[HSE] monoclinic hafnium(IV) oxide (P2_1/c), In–Sr defect pair (InHf–SrHf): binding energy (positive means attraction) for Fermi energy at mid-gap = -0.31 eV, binding energy (positive means attraction) for Fermi energy at the conduction band edge = -0.31 eV
[PBE0] monoclinic zirconium(IV) oxide, Al–Si defect pair (AlZr–SiZr): binding energy (positive means attraction) for (Al_Zr–Si_Zr)⁰ from Al_Zr⁰ + Si_Zr⁰ = 1.00 eV, binding energy (positive means attraction) for (Al_Zr–Si_Zr)⁻¹ from Al_Zr⁻¹ + Si_Zr⁰ = 0.87 eV
[PBE0] α-quartz silicon(IV) oxide, F–Mg defect pair (FO–MgSi): binding energy (positive means attraction) for (F_O–Mg_Si)⁰ from F_O⁺¹ + Mg_Si⁻¹ = 3.06 eV, binding energy (positive means attraction) for (F_O–Mg_Si)⁻¹ from F_O⁺¹ + Mg_Si⁻² = 4.14 eV
[HSE] HfZrO4 (Pc), Ta on Hf's site next to Y on Hf's site, an ordered alloy (remark: some electrons of Ta_Hf–Y_Hf(-4) may be the host's own; some electrons of Ta_Hf(-3) may be the host's own): binding energy (positive means attraction) for (Ta_Hf–Y_Hf)⁻⁴ from Ta_Hf⁻³ + Y_Hf⁻¹ = -0.29 eV